Computed values

| crystal | space group | case | theory | result |
|---|---|---|---|---|
| Pr8O7Br8 | P-4m2 | - | r²SCAN+rVV10 | V/N 21.4 A^3/atom |
| triclinic WAs<sub>2</sub>O<sub>7</sub> | P1 | - | r²SCAN+U | theoretical density 5.18 g/cm³ |
| cubic Mn<sub>2</sub>TaSi | Fm-3m | - | r²SCAN+rVV10 | net magnetic moment μ 0.25 Bohr magnetons per atom |
| orthorhombic ordered GaAl<sub>2</sub>O<sub>5</sub> | Pnnm | - | r²SCAN+rVV10 | E<sub>form</sub> -2.65 eV atom⁻¹ |
| trigonal Ag<sub>2</sub>Cu<sub>2</sub>Te<sub>3</sub>I<sub>2</sub> | P-3m1 | (0001) slab | r²SCAN+rVV10 | work function 4.69 eV |
| tetragonal Y<sub>2</sub>O<sub>2</sub>Se (yttrium oxyselenide) | I4/mmm | - | r²SCAN+rVV10 | bulk modulus B 93 GPa |
| tetragonal Ti<sub>2</sub>CuHg<sub>2</sub> | I4/mmm | - | r²SCAN+rVV10 | bulk modulus B 110 GPa |
| trigonal Zr<sub>6</sub>TaIn<sub>3</sub>C<sub>6</sub>Bi<sub>2</sub> | P-3m1 | - | r²SCAN+rVV10 | V/N 17.7 A^3/atom |
| CaSc3Rh8Ga4 | Pm-3m | - | r2SCAN | V/N 15.1 A^3/atom |
| tetragonal RuGa<sub>3</sub> | P4<sub>2</sub>/mnm | - | r2SCAN | E<sub>form</sub> -0.40 eV atom⁻¹ |
| rhombohedral V<sub>3</sub>(PO<sub>4</sub>)<sub>2</sub> (vanadium(II) phosphate) | R-3m | neutral vacancy on the vanadium sublattice, under vanadium-rich conditions | r²SCAN+U | E<sub>form</sub> 2.29 eV |
| orthorhombic Pb<sub>2</sub>Bi<sub>2</sub>Cu<sub>2</sub>O<sub>4</sub>TeSe | Pmma | - | r2SCAN | ε<sub>∞</sub> (r2SCAN) 11.18 |
| tetragonal Co<sub>3</sub>Ga<sub>4</sub> | I-4m2 | - | r2SCAN | net magnetic moment μ 0.00 Bohr magnetons per atom |
| cubic RbWO<sub>3</sub> | Fd-3m | - | r²SCAN+rVV10 | net magnetic moment μ 0.20 Bohr magnetons per atom |
| monoclinic Ca<sub>4</sub>Al<sub>2</sub>Si<sub>2</sub>O<sub>11</sub> | C2 | - | r2SCAN | bulk modulus B 153 GPa |
| monoclinic Sr<sub>2</sub>La<sub>2</sub>Mg<sub>2</sub>TaSbO<sub>12</sub> | P2<sub>1</sub> | (20-1) slab | r2SCAN | γ<sub>surf</sub> 1.45 J m-2 |